WC run on GaB3N4 [P-43m] (remark: doubtful: it includes the strain energy of another functional's geometry) finished: energy of mixing from BN and GaN in the F-43m structure = 335.5 meV/atom